| Compound | Symmetry | System | Method | Remark | Effective activation energy for diffusion via Rh vacancies along the b axis at 300 °C (formation + migration) [eV] | Effective activation energy for diffusion along b via the Si antisite-vacancy pair at 300 °C (formation + migration) [eV] | Effective Arrhenius activation energy at 300 °C for interstitial diffusion of Rh along [010], defect formation included [eV] | Effective Arrhenius activation energy at 300 °C for interstitial diffusion of Si along [010], defect formation included [eV] |
|---|---|---|---|---|---|---|---|---|
| Rh2Si | Pnma | 0.2 at.% excess Rh | RPBE + dilute-defect thermodynamics | the same calculation in r2SCAN missed its lab check on diffusion in compounds | 2.61 | 6.35 | 3.67 | 4.90 |